DFT results

compound, system, method, remark, result
"freestanding (0001)-oriented film of wurtzite AlN (P63mc, 7 cation layers thick)", "2×2 cell, with 3 × (OH⁻ added on the positive face and H⁺ added on the negative face), doped with 1 Sc for Al per 33 Å² cell, dopants in the middle layers", PBEsol on r2SCAN+rVV10 geometries, not checked against measurements, solution energy (taking up rock-salt ScN and giving off wurtzite AlN) 1.429 eV per Sc
a free-standing (-111) film of 6 cation layers cut from monoclinic (P21/c) ZrO2, "bare, doped with 2 Sc for Zr and 1 O vacancy per 44 Å² cell, dopants in the middle layers", PBEsol on r2SCAN+rVV10 geometries, not checked against measurements, solution energy (taking up bixbyite Sc2O3 and giving off monoclinic ZrO2) 0.716 eV per Sc; magnitude of the change on doping in the vacuum-level step 0.11 eV